Computed values

At the LDA level, a silicon-on-germanium substitution in YAl2Ge2 (space group P-3m1, no. 164) (1 in 12) shows an electronic density of states near the Fermi level (within about 0.4 eV) of 0.309 states/eV per atom. According to GGA-PBE, Hf2ZrC3 (space group P2/m, no. 10) has an electronic density of states near the Fermi level (within about 0.4 eV) of 0.144 states/eV per atom. According to GGA-PBEsol, a neutral I-on-Nb antisite (6-fold site) in Nb3C2I (space group P-3m1) (24-atom cell) has an electronic density of states near the Fermi level (within about 0.4 eV) of 0.511 states/eV per atom. At the LDA level, a mercury-on-silver substitution in anti-CdI2-type silver(I) oxide (1 in 18) shows an electronic density of states near the Fermi level (within about 0.4 eV) of 0.522 states/eV per atom. According to AM05, MoGeSi (space group I4mm, no. 107) has an electronic density of states near the Fermi level (within about 0.4 eV) of 0.194 states/eV per atom. At the LDA level, a zinc-on-cobalt substitution in CoPdNi (space group P-3m1, no. 164) (12.5% Zn) shows an electronic density of states near the Fermi level (within about 0.4 eV) of 1.314 states/eV per atom, a spin polarization ratio near the Fermi energy of -63.23 %, a M_tot per cell of 18.95 μB and a largest atomic spin magnetic moment of 1.724 μB. At the GGA-PBE level, a neutral missing molybdenum atom (site 2 of 4) in ordered W0.375Mo0.625 (space group Pmmm, no. 47) (32-atom cell) shows an electronic density of states near the Fermi level (within about 0.4 eV) of 0.595 states/eV per atom. According to PBE+D3(BJ), a bismuth-on-selenium substitution (next to 3 W) in TaWS2Se2 (space group P3m1, no. 156) (1 in 8) (remark: doubtful) has an electronic density of states near the Fermi level (within about 0.4 eV) of 0.507 states/eV per atom. At the r²SCAN level, Cu3Sn (space group P63/mmc) shows an electronic density of states near the Fermi level (within about 0.4 eV) of 0.252 states/eV per atom. At the PBE+rVV10L level, NbMoSe3S (space group P3m1, no. 156) shows an electronic density of states near the Fermi level (within about 0.4 eV) of 0.415 states/eV per atom. At the r2SCAN+rVV10 level, S substituting for Te (site 4 of 4) in Ni11Ge2Te4 (space group P4mm) (25% S) shows an electronic density of states near the Fermi level (within about 0.4 eV) of 0.612 states/eV per atom. According to r²SCAN, ordered TiGe0.75Si1.25 (space group C2, no. 5) has an electronic density of states near the Fermi level (within about 0.4 eV) of 0.339 states/eV per atom. According to GGA-PBE, a neutral missing cobalt atom (site 1 of 2) in Co3NiSi8 (space group Pmmm, no. 47) (24-atom cell) has an electronic density of states near the Fermi level (within about 0.4 eV) of 0.264 states/eV per atom. At the PW91 level, CeLaRu4 (space group F-43m, no. 216) shows an electronic density of states near the Fermi level (within about 0.4 eV) of 1.450 states/eV per atom. According to GGA-PBEsol, a neutral missing titanium atom (site 1 of 2) in Ti2TaWN2 (space group P4mm, no. 99) (24-atom cell) has an electronic density of states near the Fermi level (within about 0.4 eV) of 0.763 states/eV per atom. According to PW91, a phosphorus-on-carbon substitution (next to 1 Nb and 3 Si) in NbSi2C3 (space group P3m1, no. 156) (1 in 12) has an electronic density of states near the Fermi level (within about 0.4 eV) of 0.325 states/eV per atom.